Computed values

At the G0W0@ωB97X-D3(BJ)//ωB97X-D3(BJ) level, gaseous CuCp(PH3) (name: (cyclopentadienyl)(phosphine)copper) (remark: not checked against measurements) shows a binding energy of occupied level 13, counted from the highest, with levels of like energy grouped of 21.9 eV and a binding energy of occupied level 14, counted from the highest, with levels of like energy grouped of 26.1 eV.
At the G0W0@ωB97X-D3(BJ)//ωB97X-D3(BJ) level, gaseous MoO2(NMe2)2 (name: bis(dimethylamido)dioxomolybdenum) (remark: not checked against measurements) shows a binding energy of occupied level 13, counted from the highest, with levels of like energy grouped of 14.3 eV, a binding energy of occupied level 14, counted from the highest, with levels of like energy grouped of 15.7 eV, a binding energy of occupied level 15, counted from the highest, with levels of like energy grouped of 15.9 eV, a binding energy of occupied level 16, counted from the highest, with levels of like energy grouped of 16.3 eV, a binding energy of occupied level 17, counted from the highest, with levels of like energy grouped of 20.4 eV and a binding energy of occupied level 18, counted from the highest, with levels of like energy grouped of 23.3 eV.
At the G0W0@ωB97X-D3(BJ)//ωB97X-D3(BJ) level, gaseous WCl5(NCO) (name: pentachloro(isocyanato)tungsten) (remark: not checked against measurements) shows a binding energy of occupied level 13, counted from the highest, with levels of like energy grouped of 18.0 eV, a binding energy of occupied level 14, counted from the highest, with levels of like energy grouped of 19.1 eV, a binding energy of occupied level 15, counted from the highest, with levels of like energy grouped of 25.1 eV, a binding energy of occupied level 16, counted from the highest, with levels of like energy grouped of 25.9 eV, a binding energy of occupied level 17, counted from the highest, with levels of like energy grouped of 29.4 eV and a binding energy of occupied level 18, counted from the highest, with levels of like energy grouped of 34.9 eV.
According to G0W0@ωB97X-D3(BJ)//ωB97X-D3(BJ), gaseous AlHPh (name: hydrido(phenyl)aluminium) (remark: not checked against measurements) has a binding energy of occupied level 13, counted from the highest, with levels of like energy grouped of 15.5 eV, a binding energy of occupied level 14, counted from the highest, with levels of like energy grouped of 17.2 eV, a binding energy of occupied level 15, counted from the highest, with levels of like energy grouped of 19.4 eV, a binding energy of occupied level 16, counted from the highest, with levels of like energy grouped of 23.4 eV and a binding energy of occupied level 17, counted from the highest, with levels of like energy grouped of 26.2 eV.
According to G0W0@ωB97X-D3(BJ)//ωB97X-D3(BJ), gaseous Ge(OEt)4 (name: tetraethoxygermane) has a binding energy of occupied level 13, counted from the highest, with levels of like energy grouped of 15.6 eV, a binding energy of occupied level 14, counted from the highest, with levels of like energy grouped of 15.6 eV, a binding energy of occupied level 15, counted from the highest, with levels of like energy grouped of 16.3 eV, a binding energy of occupied level 16, counted from the highest, with levels of like energy grouped of 16.6 eV and a binding energy of occupied level 17, counted from the highest, with levels of like energy grouped of 17.8 eV.
According to G0W0@ωB97X-D3(BJ)//ωB97X-D3(BJ), gaseous HfBr(NMe2) (name: bromo(dimethylamido)hafnium) (remark: not checked against measurements; the spin-orbit correction may lower a closed shell slightly too much) has a binding energy of occupied level 13, counted from the highest, with levels of like energy grouped of 23.4 eV and a binding energy of occupied level 14, counted from the highest, with levels of like energy grouped of 27.7 eV.
According to G0W0@ωB97X-D3(BJ)//ωB97X-D3(BJ), gaseous SiH2(NEtMe) (name: (ethylmethylamido)dihydridosilicon) (remark: not checked against measurements) has a binding energy of occupied level 13, counted from the highest, with levels of like energy grouped of 16.1 eV, a binding energy of occupied level 14, counted from the highest, with levels of like energy grouped of 17.5 eV, a binding energy of occupied level 15, counted from the highest, with levels of like energy grouped of 17.8 eV, a binding energy of occupied level 16, counted from the highest, with levels of like energy grouped of 20.0 eV, a binding energy of occupied level 17, counted from the highest, with levels of like energy grouped of 22.1 eV and a binding energy of occupied level 18, counted from the highest, with levels of like energy grouped of 24.2 eV.
According to G0W0@ωB97X-D3(BJ)//ωB97X-D3(BJ), gaseous WF5(OSiMe3) (name: pentafluoro(trimethylsiloxo)tungsten) (remark: not checked against measurements) has a binding energy of occupied level 13, counted from the highest, with levels of like energy grouped of 15.8 eV, a binding energy of occupied level 14, counted from the highest, with levels of like energy grouped of 16.3 eV, a binding energy of occupied level 15, counted from the highest, with levels of like energy grouped of 17.4 eV, a binding energy of occupied level 16, counted from the highest, with levels of like energy grouped of 17.7 eV, a binding energy of occupied level 17, counted from the highest, with levels of like energy grouped of 18.3 eV and a binding energy of occupied level 18, counted from the highest, with levels of like energy grouped of 19.0 eV.